formula  case  theory  remark  adsorbed-product state energy with respect to the isolated reactants [eV]
a-HfO₂ with an OH site density of 6.7 sites/nm²  reaction Hf(NMe2)4 → HfC8H24N4(H)* (in which the surface's O-H bond parts, with what it took from the surface in brackets; Hf(NMe2)4 = tetrakis(dimethylamido)hafnium) at a full inhibitor layer of benzotriazole (bound by benzotriazole + OH* → C6H4N3* + H2O; 4.2 per nm²), 1.19 nm² cell  optB88-vdW//r2SCAN+rVV10  not checked against measurements; a product has no bond to the surface, and might desorb; includes a rearrangement of the surface; one patch of a glass that a learned potential made; other bonds change too; the inhibitors move aside, over an unknown barrier  -1.06